a calculation of effective masses (r2SCAN on HSE06's structure, without spin-orbit coupling) run on 2H-copper scandium oxide finished: energy separation between the VBM and the opposite-spin valence band edge = 0.00 eV